Simulation summary

La₂Co₁₂As₇ in P-6 by r2SCAN meta-GGA -> average net Bader charge per La atom 1.47 e, average net Bader charge per Co atom 0.10 e, average net Bader charge per As atom -0.60 e
InAl11O17 in P63/mmc by r2SCAN meta-GGA -> n-type DOS effective mass 4.1 m_0, effective density of states at the conduction band edge at 300 K 2.1e+20 per cm³, energy separation between the two lowest conduction bands 0.00 eV, effective mass (holes) 4.6 m_0, valence-band density-of-states effective mass 8.1 m_0, valence-band effective DOS at 300 K 5.8e+20 per cm³
BiAlO₃ in Pmc2₁ by r2SCAN shifted to the HSE06 gap -> static refractive index n(0) 2.22, high-frequency dielectric constant 4.93, real part of the complex refractive index at 589 nm 2.29, long-wavelength Δn 0.128, optical birefringence at 589 nm 0.145, V_d 25
BiPd₂O₄ in P-1 by r2SCAN meta-GGA -> calculated E_gap with SO coupling 0.00 eV
La5In4Al in P4/mmm by r2SCAN meta-GGA -> occupation n_5d per La atom 2.2, centre of gravity of the occupied La 5d states with respect to the Fermi energy -1.78 eV, occupation n_4f per La atom 0.1, centre of gravity of the occupied La 4f states with respect to the Fermi energy -1.00 eV, occupation n_5s per In atom 1.2, centre of gravity of the occupied In 5s states with respect to the Fermi energy -5.35 eV
CsLaCdO₃ in P2₁/m by r2SCAN meta-GGA -> cesium electric field gradient (V_zz) -15.7 ×10²¹ V/m², Cs-site field-gradient asymmetry parameter 0.26, unsigned quadrupole coupling constant (QCC) of Cs 1.31 MHz, highest zero-field quadrupole resonance frequency of the Cs nuclei 0.278 MHz, lanthanum electric field gradient (V_zz) 20.0 ×10²¹ V/m², La-site field-gradient asymmetry parameter 0.58
HfCo₆Zn₅ in Cmmm by r2SCAN meta-GGA -> electronic DOS at the Fermi energy 0.57 per eV per atom
CaU₃Ti₈O₂₄ in P-1 by r2SCAN+U -> average net Bader charge per Ca atom 1.65 e, average net Bader charge per U atom 2.85 e, average net Bader charge per Ti atom 2.39 e, average net Bader charge per O atom -1.22 e
YZrSbO₆ in P-31c, Sb-121 Mossbauer data by r2SCAN meta-GGA -> Sb isomer shift δ (vs. InSb) 8.37 mm/s, eQV_zz(Sb) -1.18 mm/s, antimony electric field gradient (V_zz) 2.69 ×10²¹ V/m², Sb-site field-gradient asymmetry parameter 0.00
Na₅TbMo₄O₁₆ in I4₁/a by r2SCAN meta-GGA -> formation energy -2.42 eV/atom
Sr₃Pt₇Ag₂ in R-3m by r2SCAN meta-GGA -> absorptive part of the interband relative permittivity at 0.5 eV 43, absorptive part of the interband relative permittivity at 0.75 eV 24, absorptive part of the interband relative permittivity at 1 eV 27, absorptive part of the interband relative permittivity at 1.25 eV 34, absorptive part of the interband relative permittivity at 1.5 eV 32, absorptive part of the interband relative permittivity at 2 eV 22
Na5TlF8 in I-4 by r2SCAN shifted to the HSE06 gap -> static refractive index n(0) 1.48, high-frequency dielectric constant 2.19, real part of the complex refractive index at 589 nm 1.49, long-wavelength Δn 0.003, optical birefringence at 589 nm 0.003, V_d 48
NaBN₂H₆ in P2₁/c by r2SCAN meta-GGA -> slope of E_g versus pressure 137 meV/GPa, calculated dE_g/d ln V -2.25 eV, calculated a_V (lowest direct gap) -2.42 eV, incompressibility K 16.4 GPa
ZrIrAl in P-62m by r2SCAN meta-GGA -> minimum iridium–aluminum bond distance d_min 2.54 Å, minimum zirconium–iridium bond distance d_min 2.80 Å
Mg₃Ag₂Ga₄ in C2/m by r2SCAN meta-GGA (remark: metallic, and in good metals electrons carry most of the heat) -> K/μ 2.81, speed of sound (longitudinal) 4.15 km s⁻¹, shear wave velocity 2.04 km s⁻¹, mean sound velocity v_m 2.29 km s⁻¹, Θ_D 258 K, κ_L,min 0.66 W/mK
TmTaO₄ in P2/c by r2SCAN meta-GGA -> elastic stiffness constant C44 59.3 GPa, elastic stiffness constant C55 79.1 GPa, elastic stiffness constant C66 76.6 GPa, elastic stiffness constant C15 18.8 GPa, elastic stiffness constant C25 -8.1 GPa, elastic stiffness constant C35 15.0 GPa
C13H10O3 in P-1 by r2SCAN+rVV10 -> minimum carbon–hydrogen bond distance d_min 1.08 Å, minimum carbon–oxygen bond distance d_min 1.22 Å, smallest carbon–carbon separation d_min 1.36 Å
HfNbPd in P4/nmm by r2SCAN meta-GGA -> occupation n_5d per Hf atom 2.9, centre of gravity of the occupied Hf 5d states with respect to the Fermi energy -2.18 eV, occupation n_4d per Nb atom 4.3, centre of gravity of the occupied Nb 4d states with respect to the Fermi energy -1.67 eV, occupation n_4d per Pd atom 9.2, centre of gravity of the occupied Pd 4d states with respect to the Fermi energy -3.46 eV
ZrPd₆Ag in P4/mmm by r2SCAN meta-GGA (remark: metallic, and in good metals electrons carry most of the heat) -> K/μ 3.12, speed of sound (longitudinal) 4.69 km s⁻¹, shear wave velocity 2.22 km s⁻¹, mean sound velocity v_m 2.50 km s⁻¹, Θ_D 297 K, κ_L,min 0.81 W/mK
SrCa₂AlO in P4/mmm by r2SCAN meta-GGA -> average net Bader charge per Sr atom 1.27 e, average net Bader charge per Ca atom 1.33 e, average net Bader charge per Al atom -2.36 e, average net Bader charge per O atom -1.57 e
Tl₂Po₃ in C2/c by r2SCAN+rVV10 -> thallium electric field gradient (V_zz) 6.66 ×10²¹ V/m², Tl-site field-gradient asymmetry parameter 0.88
C12H8FN3 in P-1 by r2SCAN+rVV10 -> elastic stiffness constant C24 -1.2 GPa, elastic stiffness constant C25 -1.0 GPa, elastic stiffness constant C26 -0.8 GPa, elastic stiffness constant C34 2.3 GPa, elastic stiffness constant C35 -4.5 GPa, elastic stiffness constant C36 -0.4 GPa
AuPuBr4 in C2/c by r2SCAN+rVV10 -> energy separation to the next valence band of the same spin 0.00 eV
LiLaGeO₄ in Pbcn by r2SCAN meta-GGA -> effective mass of holes in the a direction 3.2 m_0, hole effective mass along the c axis 3.4 m_0, hole effective mass along the b axis 16 m_0